| compound | space group | case | method | result |
|---|---|---|---|---|
| HfTi2Ni4Sb4 | Ama2 | - | MS2 | calculated minimum direct band gap 0.523 eV |
| V5MoSi2 | P-4m2 | - | mBEEF | volume per atom 13.0 A^3/atom |
| Co2CuAl4 | R-3m | - | RPA@r2SCAN | formation enthalpy -0.34 eV/atom |
| Cs3TaSe3Te | Cmc21 | on the lattice of Rb3TaSe3Te | HSE12s | calculated band-gap energy 2.79 eV |
| AsS2 | C2/m | - | HSE06+D3(BJ) | calculated band-gap energy 1.40 eV |
| MgCrMoO6 | Cm | - | MACE-MPA-0 (machine-learned potential) | volume per atom 14.7 A^3/atom |
| TiPtAl2 | P4/mmm | - | TPSS | formation enthalpy -0.71 eV/atom |
| Hf2PdSb3 | P-4m2 | - | BLYP | calculated band-gap energy 0.00 eV |
| ordered Hf0.5Zr0.5Se1.75Te0.25 | Pm | -0.75% [100] uniaxial strain | BEEF-vdW | ΔE vs. the undeformed cell 0.466 meV/atom; uniaxial tensile stress (negative in compression) -0.670 GPa |
| Pt2P | I4/mcm | at the lattice parameters of Ni2P | r2SCAN meta-GGA | average DOS within approximately ±0.4 eV of the Fermi level 0.382 states/eV per atom |
| WAs2 | C2/m | +2.4% biaxial strain in the (001) plane | HSE06 hybrid DFT | average DOS within approximately ±0.2 eV of the Fermi level 0.347 states/eV per atom |
| C4H5BrClN3 | P-1 | (001) in-plane biaxial strain of +4.5%, no out-of-plane cell relaxation | HISS | effective mass of electrons 3.57 m_e |